DFT results

substitutional W on the Ni sublattice at the NiAl(110)/N-terminated wurtzite AlN(000-1) coincidence interface (1 solute per 0.93 nm², 8:11 surface unit cell match, twist angle 12.4°, AlN strain 3.7% and -2.7%) was studied in r²SCAN (remark: not checked against measurements; an idealized interface, with no sites tried inside the AlN; the conductor would break within itself first), where its fracture-surface segregation energy of a substitutional solute relative to bulk NiAl, solute on the NiAl side (negative if bound) equals -1.60 eV.